Ac₂CuO₄ in I4/mmm | r2SCAN+U | bulk modulus B_0 151 GPa
ZnO in P42/mnm | r2SCAN | bulk modulus B_0 138 GPa; vs experimental value: ZnO (P63mc): bulk modulus = 144 GPa
FeIr₃O₆ in R3 | r2SCAN+U | bulk modulus B_0 249 GPa
Au₄Cd₃Zn in P4/mmm | r2SCAN | bulk modulus B_0 111 GPa
Ta₃Se₂ in I4/mmm | PBEsol | bulk modulus B_0 68 GPa
RbBa₂Zr₂N₄F in I4/mmm | r2SCAN | bulk modulus B_0 76 GPa
Cs₃Au₇In₁₀ in P3̄m1 | r2SCAN | bulk modulus B_0 32 GPa
ZrNi2BeBC in I4mm | r2SCAN | bulk modulus B_0 189 GPa
Sr3As4 in Fdd2 | r2SCAN+rVV10 | bulk modulus B_0 43 GPa
MgBeSi₂P₄ in I4̄ | r2SCAN | bulk modulus B_0 88 GPa
orthorhombic BiVO₄ | r2SCAN+U | bulk modulus B_0 89 GPa; vs experimental value: BiVO4 (C2/c): bulk modulus = 150 GPa
Ta₂O₃N in Pn3̄m | r2SCAN | bulk modulus B_0 316 GPa
Ga₃N₂O₂F₁₁ in C2/m | r2SCAN+rVV10 | bulk modulus B_0 69 GPa
MgFeCo₂ in Fm3̄m | r2SCAN | bulk modulus B_0 139 GPa
Ca₂Sc₄O₇ in P1̄ | r2SCAN | bulk modulus B_0 142 GPa
ReTeS in F4̄3m | r2SCAN+rVV10 | bulk modulus B_0 86 GPa
LuMoO₃ in Pnma | r2SCAN+U | bulk modulus B_0 188 GPa
ScAlN2 in Pna21 | r2SCAN | bulk modulus B_0 167 GPa
Ag₂WMoO₆ in Fm3̄m | r2SCAN | bulk modulus B_0 233 GPa
SnGeSe4 in P4122 | r2SCAN | bulk modulus B_0 42 GPa
BaAuSbTe3 in P21/c | r2SCAN | bulk modulus B_0 25 GPa
RuOsIr₄Zn₂Ga₄Ge₄ in Pnn2 | r2SCAN | bulk modulus B_0 181 GPa
Y₄Cr₂NbSbO₁₄ in C2/m | r2SCAN+U | bulk modulus B_0 193 GPa
K₂MgSiTe₄ in I4̄2m | r2SCAN+rVV10 | bulk modulus B_0 22 GPa